Calculated properties

| Formula | Space group | Case | Method | Remark | Result |
|---|---|---|---|---|---|
| SnHgCu2Se4 | Pmn21 | - | GGA-PBEsol | - | lattice parameter a 8.195 Å; cell parameter along the b axis 7.017 Å; unit cell dimension c 6.710 Å |
| CuY3Mg3Si2 | P-62m | - | r²SCAN | - | lattice parameter a 7.186 Å; unit cell dimension c 4.270 Å |
| Al3W | Pmm2 | Mn_W, 1 in 8 | r²SCAN | - | energy of substitution -0.1 eV |
| PbHf2C MAX phase | - | P_C, 1 in 8 | GGA-PBEsol | - | electronic DOS in a window of about ±0.4 eV centered on the Fermi energy 0.386 states/eV per atom |
| TiZr3O8 | Fmm2 | Hf_Zr (4-fold site), 1 in 6 | HSE06 | - | calculated max. energy gap near EF 5.054 eV; calculated HOMO-LUMO energy gap ΔEHL 5.054 eV |
| CdHg4Se2Te3 | F222 | Bi substituting for Te (next to 4 Hg), 1 in 9 | r²SCAN | - | energy of substitution 1.4 eV |
| BiAgSr2 | Fm-3m | (110) surface plane, 11.2 Å film | GGA-PBEsol | - | surface energy per unit area 0.6 J/m2 |
| TiCoNiGa | F-43m | (110) surface, 4.1 Å film | r²SCAN | - | electron work function 4.2 eV |
| In3Ag2 | C2/m | (100) surface plane, 9.0 Å film | r²SCAN | - | mean nearest-neighbour (NN) spacing 2.878 Å; distance between the top and bottom atomic planes of the slab 7.727 Å; closest atom–atom distance 2.856 Å |
| Pd6Ba2BSb | C2/m | V_Ba^0, 30-atom cell | r²SCAN | - | electronic DOS in a window of about ±0.4 eV centered on the Fermi energy 0.472 states/eV per atom |
| Ga3Co4Mg | R-3m | - | GGA-PBEsol | - | lattice parameter a 4.047 Å; unit cell dimension c 19.83 Å; crystal density 8.309 g/cm³; mean nearest-neighbour (NN) spacing 2.437 Å; closest atom–atom distance 2.402 Å |
| ZrHfO4 | I41md | V_Zr^0, 48-atom cell | DSH | doubtful | calculated max. energy gap near EF 3.821 eV |